First-principles data

Q: What does DFT-PBE give for CsInHf2O6 [P4/mmm] (at 9 GPa)?
A: The unit-cell parameter a is 4.092 Å, the lattice constant c is 8.071 Å, the crystallographic density Dx is 8.610 g/cc, the mean NN distance is 2.177 Å, the minimum distance from O to its nearest neighbors is 1.967 Å and the largest O–ligand distance in the first coordination shell is 2.068 Å.

Task: estimate the r2SCAN+D3(BJ)-ATM result for orthorhombic ordered AlP₀.₅As₀.₅ [No. 31] (remark: doubtful).
Answer: conduction-band effective mass 0.32 m₀

Task: estimate the DFT-r2SCAN result for eta-AuSn₄ [No. 68] ((001)-plane biaxial strain: -0.5%).
Answer: calculated band gap Eg 0.0 eV

Q: What does AM05 give for γ-Mg₂GeO₄ ((110)-plane biaxial strain: +2%)?
A: The conduction-band effective mass is 0.31 m₀.

Q: What does PET-MAD-S 1.6 (machine-learned potential) give for InLiO [P4/mmm]?
A: The V/N is 13 Å3/atom.

Task: estimate the DFT-r2SCAN result for trigonal Sr₃TiV₂O₉ [No. 164].
Answer: magnetic moment per atom 0.1 μB per atom

Task: estimate the DFT-r2SCAN result for rhombohedral ordered ScGa₀.₅Al₀.₅O₃ [No. 146] (remark: doubtful: it includes the strain energy of another functional's geometry).
Answer: formation energy from the elements -3.2 eV per atom

Task: estimate the DFT-PBEsol result for a 2D sheet of ordered SnS₀.₅Se₀.₅ (in the unit cell of Ge₂SSe).
Answer: hole effective mass (harmonic mean over directions) 0.170 m₀

Task: estimate the DFT-r2SCAN result for Hf2TiGeO8 [P2] (remark: doubtful).
Answer: hole effective mass (harmonic mean over directions) 2.959 m₀

Q: What does DFT-PBE give for tetragonal Sc₂VCo₅B₂ [No. 127]?
A: The formation energy from the elements is -0.5 eV per atom.

Q: What does SevenNet-0 (machine-learned potential) give for orthorhombic Ta₂W₃ [No. 69] ((010)-plane biaxial strain: +2.4%)?
A: The E_strain is 11.99 meV per atom and the mean in-plane normal stress in the tension-positive convention is 4.687 GPa.

Q: What does DFT-PBE give for orthorhombic TiTeO₄ [No. 65]?
A: The hole effective mass (harmonic mean over directions) is 1.986 m₀.

Q: What does rev-vdW-DF2 give for SbBN2 [C2/m]?
A: The V/N is 12 Å3/atom.

Task: estimate the DFT-PBE result for rhombohedral ordered CdS₀.₈Se₀.₂ [No. 160] (at 2 GPa).
Answer: V/N 26 Å3/atom

Task: estimate the PBE+D3(BJ) result for W2MoReSe8 [P3m1] (-2.25% biaxial strain in the (10-10) plane).
Answer: lattice constant c 24.81 Å, crystallographic density Dx 9.413 g/cc, mean NN distance 2.515 Å, minimum distance from Re to its nearest neighbors 2.512 Å, largest Re–ligand distance in the first coordination shell 2.531 Å and lattice strain perpendicular to the (101̄0) planes 0.650 %

Task: estimate the DFT-PBE result for monoclinic H₂CdTiO₄ [No. 6].
Answer: hole effective mass (harmonic mean over directions) 1.091 m₀

Q: What does DFT-PBE give for Mn3Fe3Sn2 [P-6m2]?
A: The magnetic moment per atom is 1.4 μB per atom.

Task: estimate the DFT-PBE result for cubic YTe [No. 225] (in the unit cell of LaTe).
Answer: near-Fermi-level density of states (DOS, window half-width ≈ 0.2 eV) 0.740 states/eV per atom

Task: estimate the DFT-PBEsol result for tetragonal LaNi₂Ge₂ [No. 139] (+0.5% uniaxial strain parallel to [001]).
Answer: near-Fermi-level density of states (DOS, window half-width ≈ 0.2 eV) 0.801 states/eV per atom, E_strain 0.189 meV per atom and stress along the uniaxial loading direction (positive for tension) 0.502 GPa

Task: estimate the PBE+D3(BJ)+SOC result for NaAgCl2 [R-3m].
Answer: conduction-band effective mass 0.36 m₀

Task: estimate the r2SCAN+rVV10 result for cubic TlHg₃ [No. 221] (remark: doubtful).
Answer: mean Fermi speed 12.19 10⁵ m/s

Task: estimate the LDA+U result for rhombohedral Mn₃TeO₆ [No. 148] (remark: not the ground state).
Answer: magnetic moment per atom 1.5 μB per atom

Q: What does DFT-PBE give for B-Nb2O5 [C2/c]?
A: The conduction-band effective mass is 1.23 m₀.
Experiment gives Nb2O5 (phase not stated) an electron mass of 3 m_e (density-of-states).

Task: estimate the DFT-r2SCAN result for monoclinic Al₃B₅As₈ [No. 8] ((010)-plane biaxial strain: +1%).
Answer: largest Al–ligand distance in the first coordination shell 2.508 Å and lattice strain perpendicular to the (010) planes -0.450 %

Task: estimate the DFT-PBEsol result for rhombohedral CdPbP₂ [No. 160].
Answer: V/N 26 Å3/atom

Q: What does DFT-PBEsol give for monoclinic Mg₃CdZn₂O₆ [No. 8]?
A: The conduction-band effective mass is 0.25 m₀.

Task: estimate the SCAN result for Co3Ni3Sb2 [P4mm].
Answer: calculated band gap Eg 0.0 eV

Task: estimate the DFT-PBEsol result for orthorhombic Cu₂CdSnTe₂S₂ [No. 42] ((001)-plane biaxial strain: +1%).
Answer: V/N 25 Å3/atom

Task: estimate the DFT-PBEsol result for In3Ga2AlP6 [C222] (remark: doubtful).
Answer: average ε∞ 10.56 and directionally averaged long-wavelength refractive index 3.250

Task: estimate the PET-OMAD-S (machine-learned potential) result for rhombohedral VZrCN [No. 160].
Answer: Voigt–Reuss–Hill shear modulus 155.7 GPa, Young's modulus (Voigt–Reuss–Hill average) 387.6 GPa, C11 446.6 GPa, C12 149.2 GPa, C13 163.3 GPa and C33 433.7 GPa

Task: estimate the DFT-PBEsol result for MoAg [Cmmm] (-1% uniaxial strain along [001]) (remark: doubtful).
Answer: mean Fermi speed 5.100 10⁵ m/s

Q: What does WC give for Co3ZnF8 [P2/m] (+3% uniaxial strain along [010], other dimensions held)?
A: The magnetic moment per atom is 0.8 μB per atom.